First-principles data

[vdW-DF2] lithium selenogallate (I-42d), (110) surface, 10.4 Å thin film (remark: doubtful: it includes the strain energy of another functional's geometry): surface formation energy = 0.46 J/m²
[PET-OMat-S+D3(BJ) (machine-learned potential)] wurtzite GaN (P63mc), neutral Cu interstitial, 36-atom cell, Ga-rich: E_f = 4.69 eV